- orthorhombic InAg5La6 (space group Cmmm): DFT (r2SCAN) (remark: metallic, and in good metals electrons carry most of the heat) bulk over shear modulus 3.15, longitudinal sound speed 3.20 km/s, transverse sound speed 1.51 km/s, mean sound speed 1.70 km/s, Debye temperature 166 K, minimum lattice thermal conductivity 0.37 W/(m K)
- orthorhombic MoSc2C3 (space group Pbam): DFT (r2SCAN) plasma frequency 2.66 eV, rms Fermi velocity 3.04 ×10⁵ m/s, resistivity times mean free path 22.9 ×10⁻¹⁶ Ω m², lowest plasma frequency 1.70 eV, highest plasma frequency 3.30 eV, resistivity times mean free path along best axis 15.4 ×10⁻¹⁶ Ω m²
- tetragonal InZnSb2 (space group I-42d): r2SCAN+rVV10 bulk modulus 48 GPa
- hexagonal IrTi3Zr2 (space group P63/mmc), Mössbauer signal from 193Ir nuclei: DFT (r2SCAN) isomer shift against Ir metal (Ir) 2.38 mm/s
- trigonal MoTa2O6 (space group P-31m): r2SCAN+U bulk over shear modulus 2.06, longitudinal sound speed 6.07 km/s, transverse sound speed 3.30 km/s, mean sound speed 3.68 km/s, Debye temperature 480 K, minimum lattice thermal conductivity 1.4 W/(m K)
- rhombohedral PaSbH2 (space group R-3m): r2SCAN shifted to the HSE06 gap+SOC calculated onset above band gap 0.12 eV, onset of direct absorption at 10 per μm 0.67 eV, direct absorption at 589 nm 63 per μm, efficiency of an ideal solar cell 0.5 μm thick by direct absorption 3.9 %
- DyAgSe2 (space group I41md): DFT (r2SCAN) formation energy -1.40 eV per atom
- triclinic BeRb4O3 (space group P-1): DFT (r2SCAN) elastic constant (C11) 56.2 GPa, elastic constant (C12) 20.5 GPa, elastic constant (C13) 19.7 GPa, elastic constant (C22) 63.7 GPa, elastic constant (C23) 22.9 GPa, elastic constant (C33) 45.5 GPa
- trigonal La2Au4GeBi (space group P-3m1): DFT (r2SCAN) permittivity at 633 nm (ε1) -3.5, permittivity at 633 nm (ε2) 18
- Au6Zn8Ga (space group R-3): DFT (r2SCAN) elastic constant (C11) 150 GPa, elastic constant (C12) 91.0 GPa, elastic constant (C13) 85.5 GPa, elastic constant (C33) 171 GPa, elastic constant (C44) 26.2 GPa, elastic constant (C14) 0.2 GPa
- ErZnSn2 (space group P4/nmm): DFT (r2SCAN) mean interband ε2 from 800 to 2500 nm 28
- monoclinic diiodine pentoxide (space group P21/c): DFT (r2SCAN) bulk over shear modulus 1.43, longitudinal sound speed 3.10 km/s, transverse sound speed 1.87 km/s, mean sound speed 2.07 km/s, Debye temperature 246 K, minimum lattice thermal conductivity 0.61 W/(m K)
- trigonal PtRb2C2 (space group P-3m1): DFT (r2SCAN) nearest neighbours (C–C) 1.27 Å, nearest neighbours (Pt–C) 1.97 Å, nearest neighbours (Rb–C) 3.16 Å
- monoclinic NiFeSb4 (space group P2/m): DFT (r2SCAN) states at the Fermi level per eV per atom of its element (Fe 3d) 0.45, states at the Fermi level per eV per atom of its element (Ni 3d) 0.18, states at the Fermi level per eV per atom of its element (Sb 5s) 0.021, states at the Fermi level per eV per atom of its element (Sb 5p) 0.16
- monoclinic VTaSe3 (space group C2/m): r2SCAN+rVV10 calculated band gap with spin-orbit coupling 0.00 eV
- rhombohedral LiNaGe2Cl6 (space group R3): r2SCAN+rVV10 mean Bader charge (Na) 0.88 e, mean Bader charge (Li) 0.92 e, mean Bader charge (Ge) 1.17 e, mean Bader charge (Cl) -0.69 e
- triclinic C12H14Cl2N2OSZn (space group P-1): r2SCAN+rVV10 electrons per atom (filled shells, N 2p) 3.6, band centre from the valence band top (filled shells, N 2p) -4.43 eV, electrons per atom (filled shells, H 1s) 0.7, band centre from the valence band top (filled shells, H 1s) -5.49 eV, electrons per atom (filled shells, Zn 3d) 10, band centre from the valence band top (filled shells, Zn 3d) -4.50 eV
- hexagonal Zn3Ag (space group P63/mmc): DFT (r2SCAN) colour CIELAB (L*) 84, colour CIELAB (a*) -1, colour CIELAB (b*) -6, colour CIELAB (C*) 6
- monoclinic Sn2Cl3F (space group C2/m): r2SCAN+rVV10 hole density of states mass 5.0 m_e, effective density of valence states at 300 K 2.8e+20 per cm³, distance to the next valence band 0.02 eV
- orthorhombic Sn4Sr (space group Imma): DFT (r2SCAN) states at the Fermi level 0.44 per eV per atom
- monoclinic Cs2NpO10S2 (space group P21/c): r2SCAN+U electrons per atom (filled shells, Cs 5p) 6.0, band centre from the valence band top (filled shells, Cs 5p) -5.69 eV, electrons per atom (filled shells, Np 6d) 1.7, band centre from the valence band top (filled shells, Np 6d) -3.89 eV, electrons per atom (filled shells, Np 5f) 3.7, band centre from the valence band top (filled shells, Np 5f) -1.58 eV
- monoclinic Rb4GeO4 (space group P21/c): DFT (r2SCAN) hole mass (along b) 5.3 m_e, hole mass (at 11° from the normal to the bc plane) 45 m_e
- Y4RuSn (space group C2/c): DFT (r2SCAN) states at Fermi level with spin-orbit coupling 0.76 per eV per atom
- trigonal GaCo3Ti2 (space group P-3m1): DFT (r2SCAN) magnetisation 0.31 T, spin polarisation at Fermi level 100 %